Q: What does r2SCAN give for Na$_{2}$GaAlO$_{4}$ (sodium gallium aluminum oxide) (space group I$\bar{4}$)?
A: The mean Bader basin volume V$_{Bader}$ of Na is 8.7 Å^3, the mean Bader basin volume V$_{Bader}$ of Ga is 8.9 Å^3, the mean Bader basin volume V$_{Bader}$ of Al is 3.6 Å^3 and the mean Bader basin volume V$_{Bader}$ of O is 17.5 Å^3.

Task: estimate the r2SCAN+rVV10 result for In$_{3}$Bi intermetallic (space group I4/mmm).
Answer: D(E$_{F}$) with spin-orbit interaction 0.41 per eV per atom